Task: estimate the PBEsol result for KAgO2 (space group Pmmm).
Answer: hole mass (harmonic mean over directions) 1.618 m_e